Within r2SCAN+rVV10, Al₃Pt₂La (P6/mmm) is found to have a field gradient Vzz at Al of -1.94 10²¹ V/m², an asymmetry η of the gradient at Al of 0.38 and a frequency of ²⁷Al's highest NQR line of 2.01 MHz.